Calculated properties

With HSEsol, we obtain for double half-Heusler Ti2FeNiSb2 (space group I-42d, no. 122) a heat of formation of -0.58 eV atom⁻¹.